First-principles data

1. diamond cubic Si, point defect Nᵢ, energetically preferred configuration in each charge state: HSE06 lowest principal value of the elastic dipole (positive if it expands the crystal) (charge -1, Fermi level at the valence band top) 0.5 eV, middle principal value of the elastic dipole (positive if it expands the crystal) (charge -1, Fermi level at the valence band top) 0.6 eV, highest principal value of the elastic dipole (positive if it expands the crystal) (charge -1, Fermi level at the valence band top) 17.6 eV
2. corundum (Al₂O₃), point defect Ge_{Al}, energetically preferred configuration in each charge state: DD-r²SCAN (remark: not checked against measurements) lowest principal value of the elastic dipole (positive if it expands the crystal) (charge -1, Fermi level at the valence band top) 8.9 eV, middle principal value of the elastic dipole (positive if it expands the crystal) (charge -1, Fermi level at the valence band top) 27.6 eV, highest principal value of the elastic dipole (positive if it expands the crystal) (charge -1, Fermi level at the valence band top) 27.6 eV
3. wurtzite GaN (space group P63mc), vacancy of Ga next to a vacancy of N, in its lowest form at each charge: HSE06 (remark: not checked against measurements) lowest principal value of the elastic dipole (positive if it expands the crystal) (charge -1, Fermi level at the valence band top) -5.8 eV, middle principal value of the elastic dipole (positive if it expands the crystal) (charge -1, Fermi level at the valence band top) -2.1 eV, highest principal value of the elastic dipole (positive if it expands the crystal) (charge -1, Fermi level at the valence band top) 1.9 eV
4. monoclinic HfO2 (space group P21/c), Fe on Hf's site, in its lowest form at each charge: DD-r²SCAN (remark: the supercell may bias an open shell's anisotropy; not checked against measurements) lowest principal value of the elastic dipole (positive if it expands the crystal) (charge -1, Fermi level at the valence band top) -7.3 eV, middle principal value of the elastic dipole (positive if it expands the crystal) (charge -1, Fermi level at the valence band top) -1.7 eV, highest principal value of the elastic dipole (positive if it expands the crystal) (charge -1, Fermi level at the valence band top) 0.5 eV
5. 4H-SiC, point defect Ag_{Si}, energetically preferred configuration in each charge state: r²SCAN (remark: not checked against measurements) lowest principal value of the elastic dipole (positive if it expands the crystal) (charge 0) 12.3 eV, middle principal value of the elastic dipole (positive if it expands the crystal) (charge 0) 12.3 eV, highest principal value of the elastic dipole (positive if it expands the crystal) (charge 0) 12.6 eV
6. 2H-AlN, point defect Ru_{Al}, energetically preferred configuration in each charge state: HSE06 (remark: the spin is unsure; not checked against measurements) lowest principal value of the elastic dipole (positive if it expands the crystal) (charge -1, Fermi level at the valence band top) -4.5 eV, middle principal value of the elastic dipole (positive if it expands the crystal) (charge -1, Fermi level at the valence band top) 16.4 eV, highest principal value of the elastic dipole (positive if it expands the crystal) (charge -1, Fermi level at the valence band top) 16.4 eV
7. bixbyite In₂O₃ (space group Ia-3, #206), point defect Cuᵢ, at the lowest point of the migration energy curve: HSE06 (remark: not checked against measurements) lowest principal value of the elastic dipole (positive if it expands the crystal) (charge +1, Fermi level at the valence band top) 7.2 eV, middle principal value of the elastic dipole (positive if it expands the crystal) (charge +1, Fermi level at the valence band top) 14.2 eV, highest principal value of the elastic dipole (positive if it expands the crystal) (charge +1, Fermi level at the valence band top) 15.2 eV
8. alpha-quartz SiO₂ (space group P3₂21, #154), point defect Hᵢ, energetically preferred configuration in each charge state: HSE06 (remark: not checked against measurements) lowest principal value of the elastic dipole (positive if it expands the crystal) (charge +1, Fermi level at the valence band top) -1.3 eV, middle principal value of the elastic dipole (positive if it expands the crystal) (charge +1, Fermi level at the valence band top) 0.2 eV, highest principal value of the elastic dipole (positive if it expands the crystal) (charge +1, Fermi level at the valence band top) 0.4 eV